Task: estimate the r²SCAN result for ordered SrIn₀.₈Ga₀.₂ (P4/mmm, no. 123).
Answer: compression modulus 31 GPa

Task: estimate the r²SCAN result for Mn2AlSi (I4/mmm).
Answer: Mn–Al nearest-neighbor distance 2.61 Å and Mn–Si nearest-neighbor distance 2.61 Å